Crystal & Case & Functional & ⁶⁷Zn electric quadrupole coupling e²qQ/h [MHz] & N↑ − N↓ in the atom's Voronoi cell [electrons] \\
\hline
ZnO & fluorine–vacancy defect pair (FO–VZn), charge 0, spin 1/2, about C1 symmetry, nucleus: Zn with 4 O at 1.93 to 2.01 Å, 2.01 Å from the atom with the most spin & DD-PBE0 on HSE06 geometries & 16.2 & 0.009 \\